LuHfNbO₆ in P1, No. 1; r2SCAN meta-GGA; D_calc 8.59 g cm⁻³; atomization energy per atom 7.30 eV/atom
CeTl in P4/mmm, No. 123; r2SCAN meta-GGA; D_calc 9.62 g cm⁻³; energy relative to competing phases -35 meV/atom; atomization energy per atom 3.46 eV/atom; DOS(E_F) 1.04 per eV per atom
cadmium indium telluride in R3̄m, No. 166; r²SCAN+rVV10; D_calc 5.80 g cm⁻³; atomization energy per atom 2.79 eV/atom [measured: CdIn2Te4 (I-4): density = 5.8 g/cm³]
NaF₂ in C2/m, No. 12; r²SCAN+rVV10; D_calc 2.69 g cm⁻³; atomization energy per atom 2.98 eV/atom
La2Mn2O5 in Ima2; r²SCAN+U; D_calc 5.94 g cm⁻³; energy relative to competing phases 65 meV/atom
calcite LuBO3 in R-3c; r2SCAN meta-GGA; D_calc 6.89 g cm⁻³; energy relative to competing phases 13 meV/atom; atomization energy per atom 7.13 eV/atom [measured: LuBO3 (phase not stated): density = 6.9 g/cm³]
gadolinium oxycarbodiimide in P3̄m1, No. 164; r²SCAN+rVV10; D_calc 6.37 g cm⁻³; energy relative to competing phases -67 meV/atom; atomization energy per atom 6.87 eV/atom
ZrNb₃Ru₄ in Im3̄m, No. 229; DFT (PBE); D_calc 9.85 g cm⁻³; atomization energy per atom 7.05 eV/atom; DOS(E_F) 1.47 per eV per atom